First-principles data

* HfZrSn2O8 (I-4): revPBE (remark: doubtful: it includes the strain energy of another functional's geometry) enthalpy of mixing ΔH_mix from the I4̄2m end members Hf₃ZrO₈ and ZrSn₃O₈ -12.00 meV/atom